Simulation summary

When the reaction Si-N + HBr → Si-Br + H-N of one molecule with one Si-N bond in Si4O5N2 (amorphous) (one representative scissile bond of 1.73 Å making angles of 123° and 125° at N, first shells: 2 O and 2 N around the attacked Si, 3 Si around the leaving N) is calculated with r²SCAN+rVV10 (remark: this method missed its lab check on reaction energies; a learned potential made the glass; the attacked bond doesn't fully break), the reaction energy relative to the gas-phase molecule and the pristine glass (negative = exothermic) is 0.55 eV.

We ran r²SCAN+rVV10 on the reaction O-H* + O-Nb(OEt)4* → (O)2Nb(OEt)3* + EtOH (later ligand exchange; following O-H* + Nb(OEt)5 → O-Nb(OEt)4* + EtOH; the grafted Nb is bonded to one O and one OH of the surface) on a-SiO2 (4.1 OH/nm²) (lateral cell size 1.45 nm²) (remark: one patch of a glass that a learned potential made; charges from the smooth valence density) and found that its Bader partial charge q of the H reaction center in the transition state is 0.64 e and its Bader partial charge q of the Nb reaction center in the transition state is 2.85 e.

We ran HSE06 on H(i)-Ga(Ti) in rutile titanium dioxide (space group P42/mnm) (charge -1, spin 1/2, about C1 symmetry, nucleus: Ti with 6 O at 1.86 to 2.05 Å, 2.88 Å from the atom with the most spin) (remark: hardly checked against measurements for such a metal; much of the isotropic part may be the PAW potential's error; the orbital term is left out, and may be large) and found that its isotropic HFCC of titanium-47 is 1.28 MHz.

When Cu(acac)2(ads) → Cu(acac)(ads) + acac(ads) on CH3-precovered θ-CuAl2(001), Al termination (3.8 CH3/nm²) (1.83 nm² cell, acac: acetylacetonate) is calculated with rev-vdW-DF2 (remark: this method missed its lab check on clean surfaces' barriers; the surface itself rearranges; an adsorbed state may be short-lived; it may split as it lands; the search may have missed a lower arrangement of the layer), the forward barrier Ea,fwd, referenced to the adsorbed reactant is 0.37 eV.

When the reaction Zn* + F* + Hdmae(g) → Zn(dmae)* + HF(g) (dmae = 2-dimethylaminoethoxide) at a top Zn atom (originally bonded to 5 F) on ZnF2(110) (A = 1.65 nm² per surface cell) is calculated with rev-vdW-DF2//r²SCAN+rVV10 (remark: not checked against measurements), the reaction energy of the ligand's uptake is -1.07 eV.

We ran r²SCAN on Zr on Mo's site in Mo2C (space group Pbcn) (rich limits set by the pure elements or spontaneous vacancies, ignoring other compounds) (remark: not checked against measurements) and found that its heat of solution of bulk zirconium at the Mo-rich limit is -0.94 eV and its heat of solution of bulk zirconium at the C-rich limit is -1.20 eV.

When the Si(i) defect in Bi3SbTe6 (space group R-3m) (atomically ordered alloy) is calculated with r²SCAN+rVV10, the minimum Si–Te interatomic distance in charge state +4 is 2.50 Å and the minimum Si–Te interatomic distance in charge state +2 is 2.84 Å.

We ran r²SCAN on silicon carbide (space group P63mc) (6H, (0001)[2-1-10] shear, all other stress components relaxed) and found that its strain energy at 21% shear strain is 227.8 meV atom⁻¹, its strain energy at 24.5% shear strain is 300.6 meV atom⁻¹, its strain energy at 28% shear strain is 378.5 meV atom⁻¹ and its strain energy at 31.5% shear strain is 459.9 meV atom⁻¹.